DFT results

formula & space group & theory & formation energy per atom [eV atom⁻¹] \\
\hline
NbVNi & Imma & r2SCAN & -0.14 \\
Ta4MnCo & I422 & r2SCAN & -0.05 \\
Sr2CeZnS5 & Cmc21 & r2SCAN & -1.97 \\
ZnNiMoO(PO4)2 & Pnma & r2SCAN+U & -2.09 \\